DFT results

Au6AsPO8 (P23, No. 195) was studied in DFT (PBEsol) (remark: doubtful), where its density of states within about 0.4 eV of the Fermi level equals 0.353 states/eV per atom. Within DFT-LDA, Na8InHg3Pb4 (P-6m2, No. 187) ((0001) biaxial strain, ε_∥ = +3%, ε_⊥ = 0) is found to have a density of states within about 0.4 eV of the Fermi level of 0.267 states/eV per atom, an energy relative to the unstrained cell of 11.90 meV/atom and a mean in-plane stress, positive in tension of 2.274 GPa. Within DFT (PBE), WMo7N8 (P-6m2, No. 187) (under uniaxial strain of +1% in the [0001] direction) is found to have a density of states within about 0.4 eV of the Fermi level of 0.399 states/eV per atom. RuCo2NiSi8 (Cmmm, No. 65) ((001) biaxial strain, ε = +1%) was studied in DFT (PBE), where its density of states within about 0.4 eV of the Fermi level equals 0.345 states/eV per atom. NbW3S3Se5 (Pm, No. 6) ((001) biaxial strain, ε = +2.4%) was studied in r²SCAN+rVV10, where its density of states within about 0.4 eV of the Fermi level equals 0.222 states/eV per atom. Within DFT (PBE), W3MoSi8 (C2/m, No. 12) (under uniaxial strain of -2.25% in the [100] direction) is found to have a density of states within about 0.4 eV of the Fermi level of 0.123 states/eV per atom. Within r2SCAN meta-GGA, Ga2NAs (P3m1) is found to have a density of states within about 0.4 eV of the Fermi level of 0.072 states/eV per atom. Within DFT (PBEsol), VO2 (I4/mmm, No. 139) ((100) biaxial strain, ε = +1%) is found to have a density of states within about 0.4 eV of the Fermi level of 0.509 states/eV per atom, a spin polarisation near the Fermi level of 45.78 %, a largest spin moment on one atom of 0.713 μB, an energy relative to the unstrained cell of 0.618 meV/atom and a mean in-plane stress, positive in tension of 0.465 GPa. Within DFT-LDA, Nb3CN2 (Pmmn, No. 59) ((001) biaxial strain, ε = -1%) is found to have a density of states within about 0.4 eV of the Fermi level of 0.458 states/eV per atom. TaPt3S6Se2 (P2/m) (-2% biaxial strain in the (100) plane) was studied in GFN1-xTB (tight binding) (remark: doubtful: the average over energy may be far from the value at the Fermi level itself, and can even change the other way), where its density of states within about 0.4 eV of the Fermi level equals 0.349 states/eV per atom. HfRu2IrO8 (Pmmm, No. 47) was studied in DFT (PBE), where its density of states within about 0.4 eV of the Fermi level equals 0.566 states/eV per atom. Within r²SCAN+D3(BJ), NbW2MoS8 (P3m1) (-1% biaxial strain in the (0001) plane) is found to have a density of states within about 0.4 eV of the Fermi level of 0.194 states/eV per atom, an energy relative to the unstrained cell of 3.478 meV/atom and a mean in-plane stress, positive in tension of -2.973 GPa. Within r2SCAN meta-GGA, Ir2CoAl3 (C2/m, No. 12) (uniaxially strained by +2.4% along [010], zero transverse strain) (remark: doubtful) is found to have a density of states within about 0.4 eV of the Fermi level of 0.276 states/eV per atom and a spin polarisation near the Fermi level of 42.18 %. Within AM05, HfTaAl3C4 (P-6m2) is found to have a density of states within about 0.4 eV of the Fermi level of 0.133 states/eV per atom. Within r2SCAN meta-GGA, Hf2NbTi5Si8 (Pmm2, No. 25) ((010) biaxial strain, ε = -2.4%) is found to have a density of states within about 0.4 eV of the Fermi level of 0.532 states/eV per atom, an energy relative to the unstrained cell of 10.23 meV/atom and a mean in-plane stress, positive in tension of -4.290 GPa. Within DFT (PBEsol), CrO2 (P42nm, No. 102) (remark: not the ground state) is found to have a density of states within about 0.4 eV of the Fermi level of 0.556 states/eV per atom and a largest spin moment on one atom of 1.755 μB. NbTaN2 (P-6m2) (-0.5% biaxial strain in the (0001) plane) was studied in DFT (PBEsol), where its density of states within about 0.4 eV of the Fermi level equals 0.188 states/eV per atom. Within DFT (PBE), MnTi2O4 (Imm2, No. 44) is found to have a density of states within about 0.4 eV of the Fermi level of 0.496 states/eV per atom, a spin polarisation near the Fermi level of 11.75 % and a largest spin moment on one atom of 4.190 μB. B6N3AsP2 (Cm, No. 8) ((001) biaxial strain, ε = +2%) was studied in DFT (PBEsol), where its density of states within about 0.4 eV of the Fermi level equals 0.038 states/eV per atom, its energy relative to the unstrained cell equals 12.65 meV/atom and its mean in-plane stress, positive in tension equals 10.95 GPa. NbMo3N4 (C2/m, No. 12) was studied in DFT (PBE), where its density of states within about 0.4 eV of the Fermi level equals 0.449 states/eV per atom, its shear modulus (Hill average) equals 207.4 GPa and its Young's modulus (Hill average) equals 516.5 GPa. Within TPSS, C14 Laves phase NbFe2 ((0001) biaxial strain, ε = -4.5%) (remark: doubtful) is found to have a density of states within about 0.4 eV of the Fermi level of 1.127 states/eV per atom, a spin polarisation near the Fermi level of 12.01 % and a largest spin moment on one atom of 1.063 μB. NbMo3Se8 (Pmm2, No. 25) was studied in DFT-LDA (remark: doubtful), where its density of states within about 0.4 eV of the Fermi level equals 0.275 states/eV per atom. hexagonal Ta5Si3 (P63/mcm) was studied in DFT (PBE) (remark: doubtful: the average over energy may be far from the value at the Fermi level itself, and can even change the other way), where its density of states within about 0.4 eV of the Fermi level equals 0.617 states/eV per atom. Within DFT (PBE), VMo3N2 (C2/m, No. 12) is found to have a density of states within about 0.4 eV of the Fermi level of 0.589 states/eV per atom. Within RPBE, TiTaC2 (R-3m, No. 166) is found to have a density of states within about 0.4 eV of the Fermi level of 0.288 states/eV per atom. AuCuSn2 (R3) (+2% biaxial strain in the (0001) plane) was studied in LAK, where its density of states within about 0.4 eV of the Fermi level equals 0.339 states/eV per atom. C14 Laves phase CaCd2 was studied in DFT (PBE), where its density of states within about 0.4 eV of the Fermi level equals 0.512 states/eV per atom. Within DFT-LDA, ZrTiCu2 (Cm, No. 8) (uniaxially strained by +1% along [001], zero transverse strain) is found to have a density of states within about 0.4 eV of the Fermi level of 1.100 states/eV per atom and a largest spin moment on one atom of 0.001 μB. Fe6Co6PtNi (P4mm) (at 8 GPa) was studied in DFT (PBE), where its density of states within about 0.4 eV of the Fermi level equals 0.856 states/eV per atom, its spin polarisation near the Fermi level equals -58.09 % and its largest spin moment on one atom equals 2.748 μB. ZrTa2Mo3C6 (P2/m, No. 10) was studied in DFT (PBEsol), where its density of states within about 0.4 eV of the Fermi level equals 0.412 states/eV per atom. Within optB86b-vdW, C14 TiZn2 (P63/mmc) (-1.5% biaxial strain in the (0001) plane) is found to have a density of states within about 0.4 eV of the Fermi level of 1.097 states/eV per atom. Within DFT (PBE), Li9Ge4 (P63/mmc, No. 194) is found to have a density of states within about 0.4 eV of the Fermi level of 0.205 states/eV per atom, a shear modulus (Hill average) of 25.21 GPa, a Young's modulus (Hill average) of 60.69 GPa, an elastic constant C11 of 72.83 GPa, an elastic constant C12 of 30.86 GPa and an elastic constant C13 of -2.69 GPa.